DFT results

HSE06 on r2SCAN+rVV10 geometries gives a bilayer of GaSe-type GaInSe2 (Se-In-Ga-Se from the bottom) on ZrSe2 in AbC AccA stacking (sites lettered from the bottom, anions in capitals, strained to a common lattice) (remark: not checked against measurements) a calculated E_gap of 1.3 eV.
HSE06 on r2SCAN+rVV10 geometries predicts that polar orthorhombic (Pca21) HfO2 with S on 1.56% of the anion sites (stress-free, Hf32O63S cell, uniform polarization reversal with the polar and spacer layers swapping roles) has a calculated E_gap (at the transition state) of 5.5 eV.
HSE06 on r2SCAN+rVV10 geometries gives layered hexagonal phase of ZnS with a magnesium cation fraction of 8.33%, constrained to stay flat (stress-free, one quasi-random Zn44Mg4S48 cell) (remark: this method missed its lab check) a calculated E_gap (counting any defect levels) of 2.7 eV.
rev-vdW-DF2 predicts that a bilayer of ZrSSe (Se-Zr-S from the bottom) on SnSe2 in AbC BaC stacking (sites lettered from the bottom, anions in capitals, strained to a common lattice) (remark: not checked against measurements) has a calculated E_gap of 0.6 eV.
optB86b-vdW predicts that an AbbA CbA-stacked antiparallel heterobilayer of MgBr2 on GaSe (sites lettered from the bottom, anions in capitals, strained to a common lattice) (remark: not checked against measurements) has a calculated E_gap of 1.8 eV.
HSE06 on r2SCAN+rVV10 geometries gives SrHfO3 (perovskite, 8 f.u. cell, 6 Sn in place of Hf) (one quasi-random cell, stress-free, space group P-1) (remark: not checked against measurements) a calculated E_gap of 4.3 eV.
HSE06 on r2SCAN+rVV10 geometries gives polar Pca2₁ Hf0.5Zr0.5O2 containing Ba on 3.12% of cation sites together with compensating O-site vacancies on 1.56% of O sites ((111) film at -2% biaxial strain, one quasi-random Zr16Hf15BaO63 cell, lowest unconstrained path found for polarization reversal in 32 formula units) a calculated E_gap (at the transition state) of 5.4 eV.
HSE06 on r2SCAN+rVV10 geometries predicts that polar Pca2₁ Hf0.5Zr0.5O2 containing Sc on 12.5% of cation sites together with compensating O-site vacancies on 3.12% of O sites ((001) film at +2% biaxial strain, one quasi-random Hf14Zr14Sc4O62 cell, lowest unconstrained path found for polarization reversal in 32 formula units) has a calculated E_gap (at the transition state) of 5.4 eV.
r²SCAN gives polar orthorhombic (Pca21) Hf0.75Zr0.25O2 with Ca on 6.25% of the cation sites and compensating vacancies on 3.12% of the O sites (stress-free, one quasi-random Hf23Zr7Ca2O62 cell) (remark: not checked against measurements) a calculated E_gap (counting any defect levels) of 4.0 eV.
r2SCAN+rVV10 gives a bilayer of BiTeCl (Cl-Bi-Te from the bottom) on BiTeCl (Te-Bi-Cl from the bottom) in AbC AbC stacking (sites lettered from the bottom, anions in capitals) (remark: not checked against measurements) a calculated E_gap of 2.0 eV.
HSE06 on r2SCAN+rVV10 geometries gives the zinc-blende phase of AlN in which titanium substitutes for 8.33% of the cations and carbon for 8.33% of the anions (stress-free, one quasi-random Al44Ti4C4N44 cell) (remark: this method missed its lab check) a calculated E_gap (counting any defect levels) of 3.4 eV.
HSE06 on r2SCAN+rVV10 geometries gives polar Pca2₁ Hf0.5Zr0.5O2 with cation-site fractions of 9.38% Y and 9.38% V (stress-free, one quasi-random Hf13Zr13Y3V3O64 cell, uniform polarization reversal through the tetragonal structure) (remark: the polar phase is strongly distorted) a calculated E_gap (at the transition state) of 3.6 eV.
r2SCAN+rVV10 gives layered hexagonal (held flat) AlN with Be on 16.7% of the cation sites and Ti on 16.7% of the cation sites (stress-free, one quasi-random Al32Be8Ti8N48 cell) (remark: the same calculation in HSE06 missed its lab check) a calculated E_gap (counting any defect levels) of 0.6 eV.
HSE06 on r2SCAN+rVV10 geometries gives polar orthorhombic (Pca21) Hf0.5Zr0.5O2 with La on 12.5% of the cation sites and compensating vacancies on 3.12% of the O sites ((111) film at +2% biaxial strain, one quasi-random Hf14Zr14La4O62 cell, uniform polarization reversal with oxygen crossing the cation planes, through Pbcm) (remark: the polar phase is strongly distorted; includes an atom's hop to another site) a calculated E_gap (at the transition state) of 4.7 eV.
HSE06 gives t-phase ZrO2 (P42/nmc) with 6.25% Tm (cation-site basis) and 1.56% compensating O vacancies (O-site basis) (stress-free, one quasi-random Zr30Tm2O63 cell) (remark: not checked against measurements; 4f levels left out) a calculated E_gap (counting any defect levels) of 5.7 eV.
HSE06 on r2SCAN+rVV10 geometries gives rock salt-type ZnO:Mn (16.7% of cations) (stress-free, one quasi-random Zn40Mn8O48 cell) (remark: this method missed its lab check; a structure has almost no gap, so the k-mesh may be too coarse) a calculated E_gap (counting any defect levels) of 1.0 eV.